At the DFT-r2SCAN level, V_In× (6-fold site) in monoclinic La₂Zn₂In₃ (P2₁/m) (supercell of 28 atoms) shows a mean radial shift ⟨Δr⟩ of the defect's first neighbours (negative if inward) of 0.092 Å and a largest displacement of a host atom of 0.590 Å. At the DFT-r2SCAN level, a neutral Ti-on-Sc antisite in ScTi2Al4 (I4/mmm) (28-atom cell) shows a mean radial shift ⟨Δr⟩ of the defect's first neighbours (negative if inward) of -0.066 Å and a largest displacement of a host atom of 0.066 Å. At the DFT-r2SCAN level, V_As× in cubic Mg₄Rh₇As₆ (Im-3m) (supercell of 34 atoms) shows a mean radial shift ⟨Δr⟩ of the defect's first neighbours (negative if inward) of 0.086 Å and a largest displacement of a host atom of 0.246 Å. According to DFT-r2SCAN, P_In× (site 2 of 8) in rhombohedral In₈P₃As₅ (R3m) (supercell of 48 atoms) has a mean radial shift ⟨Δr⟩ of the defect's first neighbours (negative if inward) of -0.107 Å and a largest displacement of a host atom of 0.127 Å. At the DFT-r2SCAN level, V_Sr× in tetragonal Sr₂Pt₃AgAl₄ (P-4m2) (supercell of 30 atoms) shows a mean radial shift ⟨Δr⟩ of the defect's first neighbours (negative if inward) of -0.047 Å and a largest displacement of a host atom of 0.121 Å. According to DFT-r2SCAN, Vac_C× (site 2 of 2) in triclinic V₈GaC₄ (P-1) (supercell of 26 atoms) has a mean radial shift ⟨Δr⟩ of the defect's first neighbours (negative if inward) of 0.002 Å and a largest displacement of a host atom of 0.087 Å. According to DFT-r2SCAN, V_F× (6-fold site) in tetragonal Cs₂KZrOF₅ (I4mm) (supercell of 30 atoms) has a mean radial shift ⟨Δr⟩ of the defect's first neighbours (negative if inward) of 0.056 Å and a largest displacement of a host atom of 0.056 Å. According to DFT-r2SCAN, V_In× (10-fold site) in tetragonal CaPd₂In₇ (I4/mmm) (supercell of 30 atoms) has a mean radial shift ⟨Δr⟩ of the defect's first neighbours (negative if inward) of -0.059 Å and a largest displacement of a host atom of 0.439 Å. According to DFT-r2SCAN, V_In× (next to 4 As) in orthorhombic In₂Al₃PAs₄ (Imm2) (supercell of 30 atoms) has a mean radial shift ⟨Δr⟩ of the defect's first neighbours (negative if inward) of -0.231 Å and a largest displacement of a host atom of 0.260 Å. At the DFT-r2SCAN level, V_P× in tetragonal SrAuP (I-4m2) (supercell of 30 atoms) shows a mean radial shift ⟨Δr⟩ of the defect's first neighbours (negative if inward) of 0.099 Å and a largest displacement of a host atom of 0.193 Å. At the DFT-r2SCAN level, V_Na× in rhombohedral CsNaTlBi (R3m) (supercell of 32 atoms) shows a mean radial shift ⟨Δr⟩ of the defect's first neighbours (negative if inward) of -0.159 Å and a largest displacement of a host atom of 0.266 Å. According to DFT-r2SCAN, V_Ir× (site 1 of 3) in tetragonal Sr₂Ir₄AlGe₃ (P-4m2) (supercell of 30 atoms) has a mean radial shift ⟨Δr⟩ of the defect's first neighbours (negative if inward) of -0.078 Å and a largest displacement of a host atom of 0.100 Å. According to DFT-r2SCAN, V_P× in tetragonal Sr₄SnP (P4/mmm) (supercell of 24 atoms) has a mean radial shift ⟨Δr⟩ of the defect's first neighbours (negative if inward) of 0.106 Å and a largest displacement of a host atom of 0.108 Å. At the DFT-r2SCAN level, V_Rh× in tetragonal LaRhPdSbAs (P4/nmm) (supercell of 30 atoms) shows a mean radial shift ⟨Δr⟩ of the defect's first neighbours (negative if inward) of -0.001 Å and a largest displacement of a host atom of 0.111 Å. According to DFT-r2SCAN, a neutral Si vacancy (site 5 of 8) in SnGe5Si8 (Cm) (28-atom cell) has a mean radial shift ⟨Δr⟩ of the defect's first neighbours (negative if inward) of -0.535 Å and a largest displacement of a host atom of 2.082 Å. At the DFT-r2SCAN level, a neutral Se vacancy in YInSe3 (R-3) (30-atom cell) shows a mean radial shift ⟨Δr⟩ of the defect's first neighbours (negative if inward) of -0.112 Å and a largest displacement of a host atom of 1.123 Å. At the DFT-r2SCAN level, Ba_Cu× in rhombohedral Ba₃Cu₃Si₂ (R-3m) (supercell of 32 atoms) shows a mean radial shift ⟨Δr⟩ of the defect's first neighbours (negative if inward) of 0.593 Å and a largest displacement of a host atom of 0.608 Å. At the DFT-r2SCAN level, a neutral In-on-Zn antisite in Ag3Zn3In (P63/m) (28-atom cell) shows a mean radial shift ⟨Δr⟩ of the defect's first neighbours (negative if inward) of 0.076 Å and a largest displacement of a host atom of 0.116 Å. According to DFT-r2SCAN, a neutral Al-on-As antisite (next to 6 In) in In3AlAs4 (R-3m) (32-atom cell) has a mean radial shift ⟨Δr⟩ of the defect's first neighbours (negative if inward) of 0.113 Å and a largest displacement of a host atom of 0.133 Å. At the DFT-r2SCAN level, V_Mo× (site 2 of 4) in tetragonal Nb₂Mo₃ (P4/mmm) (supercell of 40 atoms) shows a mean radial shift ⟨Δr⟩ of the defect's first neighbours (negative if inward) of -0.019 Å and a largest displacement of a host atom of 0.023 Å. At the DFT-r2SCAN level, Ga_Ge× in trigonal YGaGe (P3m1) (supercell of 24 atoms) shows a mean radial shift ⟨Δr⟩ of the defect's first neighbours (negative if inward) of -0.042 Å and a largest displacement of a host atom of 0.052 Å. According to DFT-r2SCAN, a neutral Si vacancy (site 1 of 7) in Ge5Si7C4 (P1) (32-atom cell) (remark: doubtful: a label or description may not fit the structure that was computed) has a mean radial shift ⟨Δr⟩ of the defect's first neighbours (negative if inward) of -0.508 Å. At the r²SCAN+D3(BJ) level, a neutral Mg vacancy (site 2 of 2) in Mg2CdSn3O6 (Cm) (48-atom cell) shows a mean radial shift ⟨Δr⟩ of the defect's first neighbours (negative if inward) of 0.122 Å and a largest displacement of a host atom of 0.164 Å. According to DFT-r2SCAN, Cu_Sn× (site 1 of 2) in hexagonal Au₄CuSn₃ (P-6m2) (supercell of 32 atoms) has a mean radial shift ⟨Δr⟩ of the defect's first neighbours (negative if inward) of -0.281 Å and a largest displacement of a host atom of 0.715 Å.